Simulation summary

Within r²SCAN, H interstitial in amorphous InGaZnO4 (+1 charge state, hydroxyl O coordinated to Ga (2.09 Å), In (2.11 Å) and Zn (2.23 Å), H 1.74 Å from its second-nearest O) (remark: a learned potential made the glass; this method's wavenumbers just missed their lab check) is found to have an ω(O-H), harmonic stretch of 3206 cm-1, a d_O-H of 0.991 Å and a Bader net charge on hydrogen of 0.62 e.